Computed values

| formula | case | functional | shortest Ni–Al bond [angstrom] | longest Ni–Al bond length [angstrom] | d_min(Ni–Ni) [angstrom] | Ni-Ni bond length (max) [angstrom] | length of the Ni-Nb bond to the adsorbed species [angstrom] |
|---|---|---|---|---|---|---|---|
| clean (110)-oriented NiAl surface | surface Ni atom (bonded to 6 Al and 4 Ni, and to Nb of the adsorbate; 0.2 Å below the adsorbate-free surface's top heavy atom) beside intact adsorbed NbCl5, adsorbate coverage of 1.08 per nm² | r2SCAN+rVV10 | 2.41 | 2.51 | 2.76 | 2.91 | 2.47 |